Calculated properties

Calculations on rhombohedral Ga$_{4}$Al$_{2}$PSb$_{5}$ (R3) (-1.5% (10$\bar{1}$0) biaxial strain) with DFT-PBEsol yield a volume of 26.7 Å³/atom.